PBEsol run on ScPdIn2 in Cmcm finished: compression modulus = 100 GPa